Calculated properties

MnCrF₄ (space group P2₁/c), (010) face, outermost layer F, subsurface F and MnCr, from the bulk band edges
functional: DFT-HSE06
valence band maximum below the vacuum level: 5.97 eV

Li₂SrGeS₄ (space group I-42m), (110) face, outermost layer half a plane of Li, subsurface S, from the bulk band edges
functional: DFT-r2SCAN
valence band maximum below the vacuum level: 5.48 eV

C₂₆H₂₀N₄O₁₈Tb₂ (space group P-1), (001) face, outermost layer O (out of HO), subsurface HN (out of H₂N), H (out of H₂N), C, C, H (out of HO) and C, from the bulk band edges
functional: DFT-HSE06
remark: 4f levels left out
valence band maximum below the vacuum level: 7.65 eV

Ba3OS2 (space group P-3m1), (10-12) surface, ending in Ba over S, from the bulk band edges
functional: DFT-HSE06
valence band maximum below the vacuum level: 4.65 eV

YAg₃P₂S₈ (space group C2/c), (001) face, outermost layer P, subsurface 2 S and S, from the bulk band edges
functional: DFT-r2SCAN
valence band maximum below the vacuum level: 5.60 eV

Y₄N₂Te₃ (space group P2₁/c), (100) face, outermost layer Te, subsurface Te and Y, from the bulk band edges
functional: r2SCAN+rVV10
valence band maximum below the vacuum level: 5.14 eV

Ba₄PtO₆ (space group R-3c), (11-20) face, outermost layer 2 Ba, subsurface 2 O, from the bulk band edges
functional: DFT-r2SCAN
valence band maximum below the vacuum level: 2.72 eV

La₄Zr₃O₁₂ (space group P-1), (031) face, outermost layer La₄Zr₃O₁₂, subsurface La₄Zr₃O₁₂, from the bulk band edges
functional: DFT-r2SCAN
valence band maximum below the vacuum level: 5.30 eV

Ba6TeSe2S3 (space group C2/m), (71-2) surface, ending in Ba2SeS (out of Ba6TeSe2S3) over Ba6TeSe2S3, from the bulk band edges
functional: DFT-HSE06
valence band maximum below the vacuum level: 4.61 eV

scottyite (BaCu₂Si₂O₇), (100) face, outermost layer O, subsurface half a plane of Ba₂Si₄, 2 O and 2 O, from the bulk band edges
functional: DFT-HSE06
valence band maximum below the vacuum level: 6.87 eV

Ba3Bi2TeO9 (space group P-3c1), (0001) surface, ending in half a plane of Te over 3 O, from the bulk band edges
functional: DFT-HSE06
valence band maximum below the vacuum level: 4.55 eV

W7MoSe16 (space group P-6m2), (0001) surface, ending in 4 Se over 4 W, from the bulk band edges
functional: r2SCAN+rVV10
valence band maximum below the vacuum level: 5.05 eV

RbGd₂CuSe₄ (space group Cmcm), (001) face, outermost layer half a plane of RbCuSe, subsurface Se, from the bulk band edges
functional: DFT-HSE06
valence band maximum below the vacuum level: 5.03 eV

LaZnAsO (space group R-3m), (10-11) surface, ending in Zn over As and O, from the bulk band edges
functional: DFT-HSE06
valence band maximum below the vacuum level: 4.06 eV

InAl₄S₇ (space group Pmn2₁), (100) face, outermost layer InS, subsurface AlS₂, from the bulk band edges
functional: DFT-HSE06
valence band maximum below the vacuum level: 6.43 eV

BaSiF6 (space group R-3m), (10-10) surface, ending in F (out of 3 F) over 2 F (out of 3 F) and BaSi, from the bulk band edges
functional: DFT-r2SCAN
valence band maximum below the vacuum level: 9.36 eV

Ga7Te10 (space group R32), (01-12) surface, ending in 2 Te over 2 Ga, from the bulk band edges
functional: r2SCAN+rVV10
valence band maximum below the vacuum level: 5.29 eV

ordered Mg₀.₅Hg₀.₅S (space group P-4m2), (112) face, outermost layer MgHgS₂, subsurface MgHgS₂, from the bulk band edges
functional: DFT-r2SCAN
valence band maximum below the vacuum level: 6.24 eV

ordered Ge₀.₃₁₂₅Si₀.₆₈₇₅ (space group Cm), (001) face, outermost layer Si, subsurface Si, Ge, Si, Si, Si, Si, Si and Si, from the bulk band edges
functional: DFT-HSE06
valence band maximum below the vacuum level: 5.02 eV

CeNbO4 (space group C2/c), (110) surface, ending in CeO over O, from the bulk band edges
functional: r2SCAN+U
valence band maximum below the vacuum level: 2.53 eV

LiSr₄Si₄N₈F (space group P4nc), (110) face, outermost layer half a plane of N, subsurface Si, from the bulk band edges
functional: DFT-r2SCAN
valence band maximum below the vacuum level: 4.13 eV

AgCd₂AlO₄ (space group I-42m), (101) face, outermost layer half a plane of Ag, subsurface O, from the bulk band edges
functional: DFT-r2SCAN
valence band maximum below the vacuum level: 5.86 eV

BaP₄Te₂ (space group Pnma), (001) face, outermost layer Te, subsurface P, P, BaTe and 2 P, from the bulk band edges
functional: DFT-HSE06
valence band maximum below the vacuum level: 5.29 eV

La2NCl3 (space group Ibam), (010) surface, ending in Cl over La, from the bulk band edges
functional: DFT-r2SCAN
valence band maximum below the vacuum level: 6.44 eV